Simulation summary

ωB97M-V//ωB97X-D3(BJ) gives gaseous VPhCl3⁻ (anion of: trichloro(phenyl)vanadium) a multiplicity of the electronic ground state of 3.
ωB97M-V//ωB97X-D3(BJ) predicts that gaseous RuH(hfac)(CO)2⁺ (cation of: dicarbonyl(hexafluoroacetylacetonato)hydridoruthenium) has a multiplicity of the electronic ground state of 2.
ωB97M-V//ωB97X-D3(BJ) gives gaseous Co(tmeda)(OOH)Cl (tmeda: tetramethylethylenediamine) a ground-state spin multiplicity (2S+1) of 4.
ωB97M-V//ωB97X-D3(BJ) predicts that gaseous Co(acac)(C4H6)⁻ (anion of: (acetylacetonato)(butadiene)cobalt) (remark: a ground state's spin is unsure) has a multiplicity of the electronic ground state of 4.
ωB97M-V//ωB97X-D3(BJ) gives gaseous Sc(CH3NCH2)(N(CH3)2)2 a ground-state spin multiplicity (2S+1) of 2.
ωB97M-V//ωB97X-D3(BJ) gives gaseous W(CO)5(thf)⁻ (in loosely held pieces, anion of: pentacarbonyl(tetrahydrofuran)tungsten) a multiplicity of the electronic ground state of 2.
ωB97M-V//ωB97X-D3(BJ) predicts that gaseous Ni(N(CH3)2)Cl has a ground-state spin multiplicity (2S+1) of 3.
ωB97M-V//ωB97X-D3(BJ) gives gaseous Mo(N(CH3)2)F4 a ground-state spin multiplicity (2S+1) of 2.